compound & symmetry & system & method & remark & result \\
\hline
Cp adlayer on Si-terminated TaSi2(10-12) & - & periodic surface cell of 1.53 square nanometres & rev-vdW-DF2 & - & work function (0.7 per nm²) 4.48 eV; mean Bader charge per adsorbate (0.7 per nm²) -0.66 e; work function (1.3 per nm²) 4.13 eV; mean Bader charge per adsorbate (1.3 per nm²) -0.68 e; work function (2.0 per nm²) 4.08 eV; mean Bader charge per adsorbate (2.0 per nm²) -0.66 e \\
amorphous In-Ga oxide (In:Ga = 2:1) & - & Ga atom (neighbours O at 1.81, 1.82 and 1.84 Å; nearest metal In at 3.20 Å; 1.93 Å from the defect) with the most spin in its sphere at an O vacancy (charge +1; the missing O was bonded to 2 In and 1 Ga; nearest metals Ga at 1.9 Å, In at 2.0 Å, In at 2.7 Å, In at 3.3 Å and In at 3.5 Å) & r2SCAN & not checked against measurements; a learned potential made the glass; it may ionize in a larger cell; this method's Ga and In couplings were 30 to 70% too small in two measured radicals; the isotropic part lacks core polarization; this form is never the stable one in HSE06 & isotropic ⁶⁹Ga hyperfine coupling 1161 MHz; principal ⁶⁹Ga hyperfine value (smallest in size) 1106 MHz; principal ⁶⁹Ga hyperfine value (middle in size) 1108 MHz; principal ⁶⁹Ga hyperfine value (largest in size) 1269 MHz \\
hydroxylated monoclinic ZrO2(-111), with 4.5 bridging OH per nm² & - & reaction [C5H13O2Si]* + HfCl4 → Cl* + [C5H13O2Si]HfCl3* at a full inhibitor layer of trimethoxy(propyl)silane (bound by Si(nPr)(OMe)3 + H* → SiC5H13O2* + CH4O; 2.3 per nm²), less one molecule per cell,, 1.33 nm² cell & ωB97M-V//r2SCAN+rVV10 & not checked against measurements & transition-state energy (relative to the separated reactants) -0.24 eV; activation barrier (from the adsorbed state) 3.28 eV \\
amorphous indium gallium zinc oxide with an atomic ratio of In:Ga:Zn = 2:1:1 & - & O atom (bonded to 2 Ga and 1 Zn; to 1 In, 1 Ga and 1 Zn without the defect; 2.27 Å from the defect) at an O vacancy holding two H (charge +2; as one H on metal and a hydroxyl; the missing O was bonded to 1 In, 1 Ga and 2 Zn; nearest metals In at 1.8 Å, Zn at 2.0 Å, Zn at 2.2 Å, Ga at 2.4 Å and Zn at 3.6 Å) & r2SCAN & such values missed their lab check; a learned potential made the glass & quadrupole coupling C_Q of ¹⁷O 3.92 MHz; field-gradient asymmetry η 0.27 \\
HCHO adsorbed on CoSi(100) exposing both Co and Si atoms & - & - & r2SCAN+rVV10//rev-vdW-DF2 & the same calculation in rev-vdW-DF2 missed its lab check; the slab's lower magnetic state isn't used & adsorption energy (negative if bound) -1.71 eV; formation energy (against CH4(g), H2O(g) and H2(g)) 0.90 eV \\
Se vacancy near the interface of amorphous HfO2 on monolayer WSe2 & - & 1.6 Å inside the 1L-WSe2 from interface 1, site with 3 bonds to W & HISS & one site in one model; the same calculation in HSE06 missed its lab check & transition level above valence band of monolayer WSe2 (0/-1) 1.04 eV; transition level above valence band of monolayer WSe2 (-1/-2) 1.73 eV \\
the reaction SiH3SiH2* → SiH3* + SiH2* on Ru(0001) & - & - & RPBE//rev-vdW-DF2 & not checked against measurements; an adsorbate has partly split & reaction energy (each species adsorbed separately) -0.17 eV \\
Mo(CH3)F5···Al(CH3)2F product complex formed by gas-phase ligand exchange between MoF6 and Al(CH3)3 & - & spin multiplicity 1 & r2SCAN-D4//ωB97X-D3(BJ) & not checked against measurements & enthalpy at 298 K relative to the separated reactants -176.1 kJ/mol \\
a-SiO2 (4.1 OH/nm²) & - & surface O atom (bonded to H and Si, and to Mg of the adsorbate; level with the adsorbate-free surface's top heavy atom; one of 2 alike) beside intact adsorbed MgCp2, coverage 0.69 × 10¹⁴ cm⁻² & r2SCAN on r2SCAN+rVV10 geometries & one small patch, and a learned potential made the glass; the surface is metastable, as it has a lower form; partly dissociated, with a bond stretched by over 18% & Bader charge of O (ground state) -1.53 e; Bader charge of O (with the core hole, counting its charge) -0.91 e \\
clean 2×1-reconstructed Si(001) surface & - & band of the antisymmetric deformation of SnH3 bonded to Si (2 modes per cell) at the reacting site after the step SnH4(g) → SnH3* + H* (at the two atoms of one dimer (bare Si and bare Si)), slab model with a cell area of 2.4 nm² & rev-vdW-DF2 & the product may have lower forms & harmonic wavenumber (intensity-weighted mean) 681 cm-1 \\
gas-phase ion-pair formation e⁻ + SiMe3(dmp) → SiMe2(dmp)⁺ + CH3⁻ + e⁻ & - & dmp: 3-dimethylaminopropyl & ωB97M-V//ωB97X-D3(BJ) & not checked against measurements & thermochemical threshold energy at 0 K 7.43 eV \\
LuZn12 & I4/mmm & structure optimized with r2SCAN & LAK & - & ballistic conductance per area (across the (001) plane) 0.599 ×10¹⁵ S/m²; ballistic conductance per area (across the (100) plane) 0.382 ×10¹⁵ S/m²; ballistic conductance per area (across the (110) plane) 0.403 ×10¹⁵ S/m²; ballistic conductance per area (across the (101) plane) 0.555 ×10¹⁵ S/m²; ballistic conductance per area (across the (111) plane) 0.527 ×10¹⁵ S/m² \\
the reaction AlH3(N(CH3)3)(g) + IrF6(g) → Ir(s) + AlF3(g) + N(CH3)3(g) + 3 HF(g) & - & - & r2SCAN+rVV10//rev-vdW-DF2 & this method missed its lab check, putting depositions too far uphill & electronic reaction energy -9.66 eV; reaction free energy with each gas at 1 bar (200 °C) -11.61 eV; reaction free energy with each gas at 1 bar (300 °C) -12.03 eV; reaction free energy with each gas at 1 bar (400 °C) -12.46 eV \\
β-phase Si3N4(0001) with surface group densities of 6.0 nm⁻² (OH) and 6.0 nm⁻² (NH) & - & reaction O-H* + SiMe3(NMe2) → O-SiMe3* + HNMe2 (first ligand exchange), 1.50 nm² simulation cell & ωB97M-V//r2SCAN+rVV10 with a CCSD(T) cluster correction & not checked against measurements & adsorption energy before reaction (negative if bound) -0.88 eV; reaction energy (from the separated reactants to the separated products) -1.00 eV; reaction energy (from the separated reactants to the adsorbed products, before desorption) -1.80 eV; desorption energy of the gaseous product 0.80 eV \\
Si0.5Ge0.5(100)-(2×1), with one H on each dimer atom & - & etch step (*GeH)(*Si)2SiH + HF(g) → (*Si)2SiHF + *GeH2 (HF breaking the Si-Ge dimer bond), at the Si that starts bonded to H at 1.49, Si at 2.35, Si at 2.36 and Ge at 2.46 Å, whose 2.46 Å bond breaks, 1.22 nm² cell & HSE06-D3(BJ)//r2SCAN+rVV10 & its k-points omit Γ, so the gap may be too wide; one random arrangement of the alloy & theoretical gap of the thin slab with its surface states (before the step) 2.07 eV; highest occupied level of the slab (before the step, relative to vacuum) -5.26 eV; lowest unoccupied level of the slab (before the step, relative to vacuum) -3.19 eV; theoretical gap of the thin slab with its surface states (at the transition state) 1.94 eV; theoretical gap of the thin slab with its surface states (with the products adsorbed) 2.11 eV \\
amorphous indium gallium zinc oxide with an atomic ratio of In:Ga:Zn = 4:2:3 & - & O atom (bonded to 2 In and 2 Zn at 1.92 to 2.13 Å), non-defective cell, melt-quench realization 2 & r2SCAN with semicore states & such values missed their lab check; a learned potential made the glass & quadrupole coupling C_Q of ¹⁷O -0.84 MHz \\